Computed values

V15Co [Cmmm], Mn substituting for V (site 2 of 7), 6.67% Mn | HSEsol | electronic density of states near the Fermi level (within about 0.4 eV) 0.838 states/eV per atom
CsNa2AgO2 [Fmmm] | HSE06 (remark: doubtful: two programs disagree under PBEsol) | length of lattice vector c 10.23 Å
SnGeSi₁₄ [Cm] | GFN1-xTB (tight binding) | computed gap between the highest occupied and lowest unoccupied levels 0.020 eV
Hf₂CoNi₃Si₄ [P4̄m2] | r²SCAN | bulk elastic modulus 189 GPa
Zr₃CoGe₂ [Pnma], (100) slab, 16.0 Å film | HSE06 | workfunction 4.06 eV
plutonium(III) oxysulfide (Pu₂O₂S) [P3̄m1], neutral O vacancy (V(O)), 30-atom cell, from the pure elements | PBEsol (remark: doubtful) | formation enthalpy 5.20 eV
SrFeO6I [P312], (11-20) surface, 7.8 Å film | HISS (remark: not the ground state) | VBM depth below vacuum 7.51 eV
BaRhBiO6 [P312] | BEEF-vdW | net magnetization 0.22 μ_B/atom
VRu₃Si₂ [P4/mmm], neutral Ru antisite on the vanadium site (Ru(V)), 24-atom cell, from the pure elements | r2SCAN+rVV10 (remark: doubtful: it includes the strain energy of another functional's geometry) | formation enthalpy 1.18 eV
TaRuCo [P6₃/mmc], (101̄0) slab, 10.9 Å film | PBEsol | electronic density of states near the Fermi level (within about 0.2 eV) 0.627 states/eV per atom | DOS spin polarization near EF -12.51 % | max. atomic spin moment ms 0.834 μ_B
IGZO (InGaZnO₄) [R3m], As-for-Ga substitution (As(Ga)), 1 in 4 | TM (remark: doubtful: it includes the strain energy of another functional's geometry) | energy of substitution 3.43 eV
WMoRh2Co4 [Amm2] | r²SCAN | a 4.213 Å | lattice constant b 5.237 Å | length of lattice vector c 9.053 Å
ZnBi₂F₁₂ [P1̄], free-standing 2D crystal, 1 layer | SevenNet-0+D3(BJ) (machine-learned potential) | formation energy per atom -1.89 eV atom⁻¹
ZrSnS₄ [Imma] | r²SCAN | a 7.341 Å | lattice constant b 7.382 Å | length of lattice vector c 10.59 Å | density ρ 3.915 g/cm3 | mean nearest-neighbor separation 2.563 Å | shortest interatomic distance 2.559 Å
Pd₃Ag₂Sn [P2/m], Pt-for-Pd substitution (Pt(Pd)) (next to 6 Ag, 4 Pd and 2 Sn), 1 in 12 | r²SCAN | energy of substitution 0.15 eV
RuGaO₄, (001) slab, about 8 Å thick ({101} on the underlying tetragonal axes), with S for the outermost O | PBEsol | workfunction 5.48 eV